Simulation summary

Calculations on the gas-phase dissociation V(O)Et3⁻ → V(O)Et2 + C2H5⁻ with ωB97M-V//ωB97X-D3(BJ) (remark: not checked against measurements) yield an energy change on dissociation at 0 K of 3.76 eV.

With hybrid DFT (HSE06), we obtain for Al on Si's site next to B on Si's site in 3C-SiC in F-43m (in its lowest form at each charge) (remark: the pair may not be bound; not checked against measurements) a V_rel (q = -2, EF = VBM) of -2.1 Å³, a relaxation volume in charge state -2 with the Fermi level at the conduction band minimum of -1.3 Å³, a min. slope of formation energy vs. (001) biaxial tensile strain across orientational variants of the defect, q = -2, EF = VBM of 34 meV/%, a maximum dE_f/dε over defect orientations for biaxial tensile strain in the (001) plane, q = -2, EF at the VBM of 43 meV/%, a strain derivative of the defect formation energy for uniaxial stress along [110] (tensile strain positive), charge state -2, EF at the VBM, minimum over defect orientations of 16 meV/% and a formation energy change per unit tensile strain under [110] uniaxial stress, highest value over orientations, q = -2, EF at the valence band maximum of 25 meV/%.

Calculations on monoclinic (P21/c) Hf0.5Zr0.5O2 where Sc occupies 6.25% of the cation sites and H occupies 3.12% of the anion sites (unstressed, disorder represented by a single Hf15Zr15Sc2O62H2 quasirandom cell) with r2SCAN+rVV10 yield an orientationally averaged static dielectric constant, clamped cell of 18.0, a lowest principal clamped static permittivity ε^S of 15.0, a middle principal static relative permittivity at fixed strain of 18.8 and a largest principal static εr at constant strain of 20.0.

Calculations on the recoil ejection of HfBr from the surface of hydroxylated monoclinic HfO2(001), with 7.6 bridging OH per nm², then modified (OH replaced by Br: 5.7 per nm²) (15.82 eV recoil along the outward surface normal applied to HfBr as a unit, bridging ligands included, 4 Hf-O, 1 Hf-Br and 1 Br-Hf surface bonds, Hf 2.67 Å beneath the topmost atom, 1.06 nm² supercell, T = 0 K, single MD trajectory, fragment taken as the kicked atoms with any ligands carried along, less any that detached) with r2SCAN molecular dynamics (remark: may be off, as the trajectory didn't conserve energy well) yield a magnetization inside the outgoing fragment's atomic spheres at 16.3 fs of 0.00 μB, a magnetization inside the outgoing fragment's atomic spheres at 31.3 fs of 0.00 μB, a magnetization inside the outgoing fragment's atomic spheres at 50.8 fs of 0.00 μB, a magnetization inside the outgoing fragment's atomic spheres at 71.8 fs of 0.00 μB, a magnetization inside the outgoing fragment's atomic spheres at 98.8 fs of 0.00 μB and a magnetization inside the outgoing fragment's atomic spheres at 128.8 fs of 0.00 μB.